Sr4Zr3PbO12 (space group Im-3m), on the lattice of Ba4Zr3PbO12 / r2SCAN / mean distance to the closest neighbouring atom: 2.272 angstrom / average Sr-site bond length (12 nearest neighbors): 2.986 angstrom
LiAg₂SbS₄ (space group I4̄, #82), [110] axis strained by +1%, remaining dimensions unchanged / HSE06 / mean distance to the closest neighbouring atom: 2.424 angstrom / minimum distance from Sb to its nearest neighbors: 2.355 angstrom / longest Sb bond length in the first coordination shell: 2.356 angstrom
lanthanum oxyfluoride (LaOF) (space group P4/nmm, #129), same cell size and shape as PrOF / PBEsol / mean distance to the closest neighbouring atom: 2.360 angstrom / average La-site bond length (9 nearest neighbors): 2.469 angstrom
Pb₂ZnSnS₄ (space group Pmm2, #25), same cell size and shape as Pb₂CdSnS₄ / r2SCAN / mean distance to the closest neighbouring atom: 2.710 angstrom / average Zn-site bond length (6 nearest neighbors): 2.791 angstrom
copper(I) cyanide (CuCN) (space group R3m, #160), same cell size and shape as AgCN / HSE06+D3 / mean distance to the closest neighbouring atom: 1.452 angstrom / average Cu-site bond length (2 nearest neighbors): 2.032 angstrom
In₂Al₄P₃Bi₃ (space group P3m1, #156), same cell size and shape as In₂Al₄P₃Sb₃ / r2SCAN / mean distance to the closest neighbouring atom: 2.493 angstrom / average Bi-site bond length (4 nearest neighbors): 2.708 angstrom
Ga₂Si (space group C2/m, #12), same cell size and shape as Ga₂Al / PBEsol (remark: doubtful) / mean distance to the closest neighbouring atom: 2.706 angstrom
Y3PtAl3Sn2 (space group P-62m), on the lattice of Y3CoAl3Sn2 / r2SCAN / mean distance to the closest neighbouring atom: 2.789 angstrom / average Pt-site bond length (9 nearest neighbors): 2.740 angstrom
Ta₂Pd (space group I4/mcm, #140), same cell size and shape as Ta₂Ni / r2SCAN / mean distance to the closest neighbouring atom: 2.568 angstrom / average Pd-site bond length (10 nearest neighbors): 2.597 angstrom
WTi₂Al (space group P4₂/mmc, #131), same cell size and shape as WMo₂Al / r2SCAN / mean distance to the closest neighbouring atom: 2.524 angstrom / average Ti-site bond length (14 nearest neighbors): 2.883 angstrom
wurtzite AlN (space group P63mc), +1% uniaxial strain along [0001], other dimensions held / r2SCAN / mean distance to the closest neighbouring atom: 1.893 angstrom / minimum distance from N to its nearest neighbors: 1.893 angstrom / longest N bond length in the first coordination shell: 1.910 angstrom
InAl₃As₂SbP (space group Pm, #6), same cell size and shape as InGa₃As₂SbP / r2SCAN / mean distance to the closest neighbouring atom: 2.470 angstrom / average Al-site bond length (4 nearest neighbors): 2.509 angstrom
orthorhombic silicon disulfide (space group Ibam, #72), [100] axis strained by -1.5%, remaining dimensions unchanged / HSE06+D3 / mean distance to the closest neighbouring atom: 2.125 angstrom / minimum distance from S to its nearest neighbors: 2.125 angstrom / longest S bond length in the first coordination shell: 2.125 angstrom
black P (space group Cmce), +3% shear strain between [100] and [001] / r2SCAN+D3(BJ) / mean distance to the closest neighbouring atom: 2.201 angstrom / minimum distance from P to its nearest neighbors: 2.201 angstrom / longest P bond length in the first coordination shell: 2.246 angstrom
K₂TeBr₄ (space group I4/mmm, #139), same cell size and shape as K₂TeI₄ / r2SCAN / mean distance to the closest neighbouring atom: 3.055 angstrom / mean first-shell distance ⟨R⟩ for the Br site: 2.788 angstrom
Al4NPSb2 (space group Pm), on the lattice of Al4NPAs2 / r2SCAN / mean distance to the closest neighbouring atom: 2.139 angstrom / average Sb-site bond length (4 nearest neighbors): 2.546 angstrom